{"compound": "ZrSiO4", "space_group": "I4_1/amd", "system": "interstitial Au", "method": "r2SCAN", "QTAIM charge of the Au atom with the defect in the +4 charge state [e]": 1.29, "QTAIM charge of the Au atom with the defect in the +3 charge state [e]": 1.09, "QTAIM charge of the Au atom with the defect in the +2 charge state [e]": 0.72, "QTAIM charge of the Au atom with the defect in the +1 charge state [e]": 0.33}
{"compound": "amorphous gallium tin oxide with Ga:Sn = 1:1", "method": "r2SCAN", "remark": "a learned potential made the glass; this method's gaps are too narrow, to judge by measurements; larger cells give narrower gaps", "calculated gap measured between the tail states [eV]": 1.58}
{"compound": "the reaction SiHF* → SiF* + H* on Si-terminated HfSi(210) (axes b < c < a)", "method": "harmonic transition-state theory on rev-vdW-DF2", "remark": "this method missed its lab check on barriers", "log10 of the rate constant of the forward reaction in s⁻¹ at 200 °C": 8.4, "log10 of the rate constant of the forward reaction in s⁻¹ at 300 °C": 9.3, "log10 of the rate constant of the forward reaction in s⁻¹ at 400 °C": 10.0, "base-10 logarithm of the per-site reverse rate constant in s⁻¹ at 300 °C and unit coverages": 11.5}
{"compound": "Si–Sn bond oxidation in SiH2(OH)-SnH3 (SiGeSn cluster model) by aqueous H2O2", "system": "microsolvated by 3 additional H2O, etchant at 1 M, multistep oxidative route, not the lowest identified", "method": "DLPNO-CCSD(T)/CBS//B3LYP-D4 plus ωB97M-V/SMD solvation", "remark": "this method missed its lab check", "Δ‡G at 25 °C (greatest increase from the reactants or any preceding local minimum) [kJ mol⁻¹]": 88.0}
{"compound": "self-supporting (100)-cut sheet of orthorhombic HfO2 (polar space group Pmn2_1, No. 31) made up of 8 layers of cations", "system": "2 adsorbed H2O per face per 39 Å² surface unit cell, indices based on a 3.4 × 5.1 × 3.8 Å unit cell", "method": "one-shot HSE06 on r2SCAN+rVV10 orbitals and geometries", "remark": "not checked against measurements", "E_form from bulk monoclinic P21/c and free molecular H2O at 0 K [meV per cation]": 217.2, "bulk energy difference ΔE, parent phase minus monoclinic (P21/c) phase [meV per cation]": 136.2}
{"compound": "GaN", "system": "pair made of substitutional Mn on the Ga site and substitutional F on the N site, charge -1, spin 5/2, about C1 symmetry, nucleus: Ga with 4 N at 1.91 to 1.97 Å, 3.15 Å from the atom with the most spin", "method": "HSE06", "remark": "the isotropic part lacks core polarization", "⁶⁹Ga principal hyperfine coupling constant (smallest in magnitude) [MHz]": 7.59, "⁶⁹Ga principal hyperfine coupling constant (second largest in magnitude) [MHz]": 8.47, "principal value of A(⁶⁹Ga) with the greatest magnitude [MHz]": 9.91}
{"compound": "HfZrO4", "space_group": "Pc", "system": "C on O's site next to Mg on Hf's site, polar orthorhombic phase, Hf and Zr in alternate (001) planes, charge -1, spin 1/2, on the O site with 2 Hf and 1 Zr at a mean 2.11 Å, about C1 symmetry, nucleus: Zr with 6 O at 2.06 to 2.44 Å and 1 C at 2.31 Å, 2.31 Å from the atom with the most spin", "method": "DD-PBE0 on HSE06 geometries", "remark": "the isotropic part lacks core polarization", "⁹¹Zr anisotropic hyperfine coupling constant b (A∥ = a + 2b) [MHz]": -4.46}
{"compound": "reaction 5 MoOCl4(g) + 13/2 Si2H6(g) → Mo5Si3(s) + 5 SiCl4(g) + 5 SiO(g) + 39/2 H2(g)", "method": "CCSD(T) with measured sublimation enthalpies and rev-vdW-DF2's formation energy of the solid", "enthalpy of reaction at 298 K [eV]": -18.83}
{"compound": "gas-phase dissociative ionization e⁻ + Ru(acac)2(cod) → Ru(acac)2 + cod⁺ + 2 e⁻", "system": "acac: acetylacetonato, cod: 1,5-cyclooctadiene", "method": "ωB97M-V//ωB97X-D3(BJ)", "remark": "not checked against measurements", "thermodynamic energy threshold E_thr at 0 K [eV]": 10.79}
{"compound": "wurtzite ZnO", "space_group": "P63mc", "system": "As on O's site, net spin 2 μB at charge +1 and 1 μB at charge 0", "method": "r2SCAN", "remark": "such barriers missed their lab check, and real ones can be far lower", "Marcus barrier for electron capture in charge state +1 [eV]": 0.03, "nonradiative hole capture barrier in the Marcus approximation, charge state 0 before capture [eV]": 0.00}
{"compound": "α-quartz SiO2(10-10) with 7.6 vicinal silanols per nm²", "system": "etch step (*O)SiF3 + HF(g) + HF(g) → *OH + HF(g) + SiF4(g) (HF breaking the last Si-O back bond, with a second HF as the proton's relay; once the site has reacted with 2 HF), 1.31 nm² cell", "method": "rev-vdW-DF2//r2SCAN+rVV10", "remark": "r2SCAN+rVV10 missed its lab check on barriers; a higher saddle may lie on the way; the saddle covers only a later part of the step; the saddle covers only part of the step", "reverse barrier from the adsorbed products [eV]": 1.28}
{"compound": "amorphous In-Ga-Zn-O (In:Ga:Zn = 2:1:3)", "system": "Zn atom (bonded to 4 O; 3.63 Å from the defect) at an O vacancy holding two H (charge +2; as one H on metal and a hydroxyl; the missing O was bonded to 4 In; nearest metals In at 2.2 Å, In at 2.2 Å, In at 2.5 Å, Zn at 3.0 Å and In at 3.1 Å)", "method": "r2SCAN", "remark": "such values missed their lab check; a learned potential made the glass; includes a lasting rearrangement of the glass", "C_Q(⁶⁷Zn) [MHz]": 15.8, "quadrupolar asymmetry parameter ηQ": 0.64}